We ran DFT (r2SCAN) on the (11-20) C2IY3 surface in P-3m1 (film 5.6 angstroms in thickness) (remark: doubtful: it includes the strain energy of another functional's geometry) and found that its surface energy σ is 1.49 J/m².
We ran PET-OMAD-S (machine-learned potential) on the (111) surface of Au in Im-3m (16.2 Å film) and found that its surface energy σ is 1.20 J/m². Experiment gives Au (Fm-3m) a mean surface energy of 1.39 J/m² (at melting point).
When the (100) Fe2Ni3 surface in C2/m (film 3.6 angstroms in thickness) is calculated with DFT (PBE), the surface energy σ is 2.15 J/m².
When the (11-20) surface of Mg3ZnO4 in P3m1 (4.9 Å film) is calculated with r2SCAN+D4 (remark: doubtful: it includes the strain energy of another functional's geometry), the surface energy σ is 1.50 J/m².
When the (11-20) AlAs3GaIn surface in P3m1 (film 4.1 angstroms in thickness) is calculated with revTPSS (remark: doubtful: it includes the strain energy of another functional's geometry), the surface energy σ is 0.47 J/m².
We ran DFT (LDA) on the (11-20) AlGaNP surface in R3m (film 3.5 angstroms in thickness) and found that its surface energy σ is 0.62 J/m².
When the (100) ordered Ga0.8Al0.2P0.2As0.8 surface in Imm2 (film 4.0 angstroms in thickness) is calculated with DFT (r2SCAN), the surface energy σ is 0.63 J/m².
We ran DFT (PBE) on the (110) CoFe2Pd surface in P4/mmm (film 5.8 angstroms in thickness) and found that its surface energy σ is 1.95 J/m².
We ran DFT (r2SCAN) on the (110) CaFH surface in F-43m (film 11.5 angstroms in thickness) (remark: doubtful: it includes the strain energy of another functional's geometry) and found that its surface energy σ is 0.66 J/m².
We ran PET-OMat-S (machine-learned potential) on the (11-20) ordered CdS0.5Se0.5 surface in R-3m (film 7.8 angstroms in thickness) and found that its surface energy σ is 0.42 J/m².
We ran DFT (PBE) on the (11-20) surface of CaGa2 in P63/mmc (6.8 Å film) and found that its surface energy σ is 0.83 J/m².
When the (001) Ni2PdSb4 surface in C2/m (film 10.6 angstroms in thickness) is calculated with DFT (PBE) (remark: doubtful: it includes the strain energy of another functional's geometry), the surface energy σ is 0.41 J/m².
We ran MACE-MPA-0 (machine-learned potential) on the (001) orthorhombic perovskite GeMgO3 surface (film 9.9 angstroms in thickness) and found that its surface energy σ is 1.18 J/m².
When the (100) CuTi surface in Pnma (film 7.8 angstroms in thickness) is calculated with EAM (force field), the surface energy σ is 1.63 J/m².
When the (11-20) ordered Ga0.5Al0.5P surface in R3m (film 7.8 angstroms in thickness) is calculated with PET-MAD-S 1.6 (machine-learned potential), the surface energy σ is 0.94 J/m².
We ran DFT (PBEsol) on the (100) surface of η2-AlCu in C2/m (13.7 Å film) and found that its surface energy σ is 1.57 J/m².